Computed values

We ran r2SCAN with HSE06 band edges on a vacant O site (Va_O) in orthorhombic Y₃ScO₆ in Cmc2₁, No. 36 (Wyckoff position 8b at (0.16, 0.01, 0.27)) and found that its (1−/2−) double acceptor level above the valence band is 5.36 eV and its (1−/2−) double acceptor level below the conduction band is 0.03 eV.